Ac2CdO4 (space group I4/mmm, no. 139) by HSE06 → calculated minimum direct energy gap 4.085 eV
Na3Pd (space group I4/mmm) by r2SCAN → average DOS within approximately ±0.2 eV of the Fermi level 0.350 states/eV per atom, mean Fermi speed 6.693 10⁵ m/s